With PBEsol, we obtain for Ag_Cu in CuCr₂O₄ (copper(II) chromite) [I4₁/amd, No. 141] (site fraction 1/4) a substitutional energy of 1.1 eV.

Calculations on SnGeTe [P21/m] with HSE12s+SOC yield a calculated electronic band gap of 0.0 eV.